DFT-r2SCAN run on niobium ruthenium phosphide NbRuP (space group Pnma, #62) finished: electronic density of states at the Fermi level N(EF) = 0.22 per eV per atom
DFT-r2SCAN run on intermetallic La₂Co₂Cu (space group Immm, #71) finished: total magnetic moment per atom = 0.00 μ_B/atom